First-principles data

At the rSCAN level, a sheet of ordered InBr0.75Cl0.25 (remark: doubtful: it includes the strain energy of another functional's geometry) shows a ΔE_mix vs. isostructural 2D InCl and 2D InBr of 5.623 meV per atom.